DFT results

r²SCAN+D3(BJ) gives ordered AlTe$_{0.75}$S$_{0.25}$ (No. 8) an average bond length from Te to its 3 closest atoms of 2.654 Å and an average bond length from S to its 3 closest atoms of 2.386 Å.
r²SCAN predicts that FrRbAg2TeSe (C2/m) has an average bond length from Te to its 3 closest atoms of 2.785 Å and an average bond length from Se to its 3 closest atoms of 2.655 Å.
r²SCAN+D3(BJ) predicts that ordered SnPtS$_{2}$Te$_{1.5}$Se$_{0.5}$ (No. 8) has an average bond length from Te to its 3 closest atoms of 2.733 Å and an average bond length from Se to its 3 closest atoms of 2.595 Å.
r²SCAN predicts that Cs3La3TeS5 (Cm) has an average bond length from Te to its 3 closest atoms of 3.265 Å and an average bond length from S to its 3 closest atoms of 2.925 Å.
r²SCAN+D3(BJ) gives Hf2SnS4Te2 (Cm) an average bond length from Te to its 3 closest atoms of 2.909 Å.
rVV10 predicts that TiTeS (Cm) has an average bond length from Te to its 3 closest atoms of 2.858 Å and an average bond length from S to its 3 closest atoms of 2.431 Å.
r²SCAN+D3(BJ) predicts that ordered AlTe$_{0.25}$Se$_{0.75}$At (No. 1) has an average bond length from Te to its 3 closest atoms of 2.654 Å.
r²SCAN+D3(BJ) predicts that Pt3Se4TeS (Cm) has an average bond length from Te to its 3 closest atoms of 2.631 Å and an average bond length from S to its 3 closest atoms of 2.436 Å.
r²SCAN+D3(BJ) gives Hf$_{2}$ZrTe$_{5}$Se (No. 8) an average bond length from Te to its 3 closest atoms of 2.888 Å.
rVV10 predicts that Sn$_{3}$STe$_{2}$Se$_{3}$ (No. 1) has an average bond length from Te to its 3 closest atoms of 3.031 Å.
r²SCAN+D3(BJ) predicts that Bi2Sb2S2Te3Se (Cm) has an average bond length from Te to its 3 closest atoms of 3.119 Å and an average bond length from Se to its 3 closest atoms of 2.853 Å.
r²SCAN+rVV10 predicts that W$_{3}$Te$_{2}$S$_{4}$ (No. 1) has an average bond length from Te to its 3 closest atoms of 2.729 Å.